Simulation summary

[r2SCAN meta-GGA] CaNb₃O₆ [Immm, orthorhombic], neutral O vacancy defect: change in net magnetic moment per vacancy = 0.00 μB
[HSE06 with spin-orbit coupling where it matters, over all directions] PrBi7Sn6O24 [P1] (remark: without spin-orbit coupling): electron effective mass m* = 0.81 m_0
[DFT (PBEsol)] BaZnBi2 [I4/mmm], (118) surface: work function = 3.46 eV
[r2SCAN meta-GGA] Hf6InN [R-3], (0001) surface: E_surf = 1.76 J/m²
[HSE06 hybrid DFT] ScNbN₂ [P6₃/mmc, hexagonal]: HSE06 hole complexity factor = 2.2, smallest principal hole effective mass (HSE06) = 0.06 m_0, m_h* in the heaviest direction (HSE06) = 1.25 m_0, minimum same-k energy spacing between the topmost valence band and the next near the valence band maximum in HSE06 = 0.64 eV, assured hole complexity factor calculated with the HSE06 hybrid functional = 2.2, assured valence-band density of states effective mass at the HSE06 level = 0.15 m_0
[r2SCAN+rVV10] ZnBeSi₂N₄ [Pc, monoclinic], (0 1 0) surface: electron affinity χ from a semilocal functional = 1.61 eV, semilocal IP = 6.69 eV
[DFT (PBEsol)] LaThCo₄ [F4̄3m, cubic]: ΔE_f = -0.15 eV per atom
[HSE06 hybrid DFT] Ca₂Sb₂O₅ [P2₁/m, monoclinic]: V/N = 17.2 A^3/atom
[HSEsol] Ba₁₆Ti₇GeSe₃₂ [Cm, monoclinic]: theoretical band gap with SOC = 2.68 eV, ρ_calc = 5.02 g/cm3, ΔE vs. competing phases = 0 meV/atom
[HSE06 hybrid DFT] FeSi2 [Cmce]: theoretical energy band gap = 1.60 eV [experimental value: band gap = 0.88 eV (thermal gap extrapolated to 0 K, intrinsic range, resistivity vs temperature)]
[r2SCAN, against HSE06's band edges] Al₂CO [R3̄m, rhombohedral], Al-site Fe: donor ionization energy ΔE_D from the conduction band edge = 1.30 eV, acceptor level above the VBM = 1.27 eV, depth of the deepest CTL from the closest band edge = 0.49 eV
[HSE06 hybrid DFT] Na₃NbO₄ [C2/m, monoclinic]: theoretical minimum direct band gap = 5.67 eV
[DFT (PBEsol)] ZnWO₄ [P2/c, monoclinic]: ΔE_f = -1.99 eV per atom [experimental value: formation enthalpy = -2.1262 eV/atom (monoclinic, 298 K)]
[r2SCAN meta-GGA] Ag16Mg7CdGe8O32 [I-4]: V/N = 13.9 A^3/atom
[HSE06 hybrid DFT] HgGa₄Sb₄Te [Imm2, orthorhombic]: theoretical energy band gap = 0.61 eV
[r2SCAN meta-GGA] AlGe [P21/c], (120) surface: E_surf = 0.73 J/m²